First-principles data

Pd7Co (I4/mmm) / MACE-MPA-0 (machine-learned potential) (remark: not the ground state) / formation energy: 0.03 eV/atom
tetragonal lithium lanthanum silicide (Li2LaSi2) (P4/mmm) / DFT (r2SCAN) / formation energy: -0.47 eV/atom
orthorhombic tantalum cobalt boride (TaCo2B4) (Immm) / RPA@PBEsol (remark: doubtful: it includes the strain energy of another functional's geometry) / formation energy: -0.46 eV/atom
Ba2SH2 (I4/mmm) / DFT (PBEsol) / formation energy: -1.13 eV/atom
monoclinic C7H5BrO2 (P21) / r²SCAN+rVV10 / formation energy: -0.25 eV/atom
orthorhombic strontium bismuth tantalum oxide (Sr2BiTaO6) (Amm2) / MACE-MPA-0+D3(BJ) (machine-learned potential) (remark: doubtful: it relaxed to a cell whose proportions differ from the given one's by over 8%) / formation energy: -2.61 eV/atom
orthorhombic Pt6Cu2Zn intermetallic (Fmmm) / PET-OMat-S (machine-learned potential) / formation energy: -0.21 eV/atom
tetragonal Rh2AgCu3 intermetallic (P4/mmm) / DFT (PBEsol) / formation energy: 0.13 eV/atom
trigonal WCrSi4C6 (P3m1) / SevenNet-0 (machine-learned potential) / formation energy: -0.02 eV/atom
triclinic C14H10In2Cl4O4 (P-1) / r²SCAN+D3(BJ) / formation energy: -0.52 eV/atom
tetragonal tantalum nickel aluminum germanide (TaNi2Al2Ge) (I4/mmm) / hybrid DFT (HSE06) / formation energy: -0.47 eV/atom
hexagonal scandium oxide (Sc3O) (P6322) / RPA@r²SCAN / formation energy: -1.53 eV/atom